Ba5Nb4O15 (P-3m1), Sc substituting for Nb (3-fold site), 1 in 4 by HSE06 => substitution energy 3.86 eV
manganese disilicide (I4/mmm), (001)-oriented surface, slab thickness = 3.7 Å by HISS (remark: doubtful: it includes the strain energy of another functional's geometry) => γ<sub>surf</sub> 1.07 J/m²
3R-LaCuO<sub>2</sub>, Mo incorporated on the Cu sublattice, 1 out of 8 by PBEsol (remark: doubtful: differences from other cells or methods may come from unequal k-meshes, smearings or other settings) => largest local magnetic moment (spin contribution) 2.296 Bohr magnetons
PtPd<sub>6</sub>Au<sub>2</sub> (C2/m) by PBEsol => min. optical phonon freq. at Γ (imag. as negative) 65.65 cm-1
TiWB<sub>2</sub> (Pmc2<sub>1</sub>), (010)-oriented surface, slab thickness = 4.5 Å by HSE06 => near-Fermi-level density of states (DOS, window half-width ≈ 0.2 eV) 0.290 states/eV per atom
molybdenum iron boride (P4/mbm), Zn incorporated on the Fe sublattice, 1 out of 6 by PBEsol+SOC => near-Fermi-level density of states (DOS, window half-width ≈ 0.4 eV) 0.562 states/eV per atom, total spin moment m<sub>s</sub> of the cell 8.596 Bohr magnetons, largest local magnetic moment (spin contribution) 1.656 Bohr magnetons, maximum on-site orbital magnetic moment (absolute value) 0.051 Bohr magnetons
Fe<sub>4</sub>Co<sub>8</sub>Si<sub>3</sub>Ge (Pm-3m) by PBEsol => excess enthalpy over a mechanical mixture of Fm-3m FeCo<sub>2</sub>Ge and Fm-3m FeCo<sub>2</sub>Si 1.635 meV atom⁻¹
FeOs<sub>2</sub>RuAl<sub>8</sub> (Pm) by r2SCAN => density 7.572 g/cm3, average nearest-neighbor distance 2.548 Å, a-axis length 5.049 Å, b 4.119 Å, c 7.950 Å, angle β between the conventional lattice vectors a and c 92.21 deg